Ag5In3 (space group Cmmm), Ge substituting for In (next to 8 Ag and 4 In), 1 in 12 | HSE06 | density of states within about 0.4 eV of the Fermi energy 0.267 states/eV per atom
HfMoO5 (space group Pm) | LDA | mean atomic volume 12 Å^3/atom
IrSbP(010) surface (space group P21/c), 6.2 Å thick layer | TM | E_vac − E_CBM 4.5 eV
Y5SiSe5 (space group P-1) | PBEsol (remark: doubtful: it relaxed to a cell whose proportions differ from the given one's by over 8%) | density of states within about 0.4 eV of the Fermi energy 0.206 states/eV per atom
TiSnS4 (space group P21/c) | OFR2 | density of states within about 0.4 eV of the Fermi energy 0.355 states/eV per atom
Mo3Si4 (space group I4/mmm), neutral molybdenum vacancy (V_Mo) (14-fold site), supercell size: 35 atoms | HSE06 | density of states within about 0.4 eV of the Fermi energy 0.214 states/eV per atom
Ti3Ni2Si4 (space group C2/m) | MACE-MPA-0 (machine-learned potential) | mean atomic volume 14 Å^3/atom
chalcopyrite ZnSiP2 (space group I-42d), lead at the zinc position (Pb_Zn), 1 in every 8 substituted | r2SCAN | calculated HOMO-LUMO energy gap ΔEHL 0.000 eV
Mo4RuRh7Co4 (space group Fmm2) | PBEsol | density 11.51 g/cc | mean NN distance 2.599 Å | unit-cell parameter a 7.468 Å | b-axis lattice constant 7.497 Å | lattice parameter c 14.85 Å | average bond length from Ru to its 12 closest atoms 2.647 Å
Sn2PtS2Se4 (space group P3m1), neutral selenium vacancy (V_Se) (site 4 of 4), supercell size: 36 atoms | r²SCAN+rVV10 | average outward displacement of the defect's nearest neighbors -0.010 Å | displacement d_max of the most displaced host atom 0.690 Å
Cs2AsF5(100) surface (space group I4mm), 16.5 Å thick layer | r2SCAN | surface energy 0.2 J/m^2
FeCo4 (space group I4/m), (110) surface, 13.2 Å film | PBEsol | magnetization M 1.9 μ_B/atom
CsCaI3 (space group R-3c) | HSE06 | unit-cell parameter a 8.792 Å | lattice parameter c 21.06 Å
CsAuSe3(001) surface (space group C2/c), 10.6 Å thick layer | HISS+SOC | calculated min. direct gap 2.735 eV
Ba2YSnO6 (space group Fm-3m) | LDA | density of states within about 0.4 eV of the Fermi energy 0.738 states/eV per atom
BaMgGe (space group Pnma) | PBEsol | formation energy per atom -0.5 eV per atom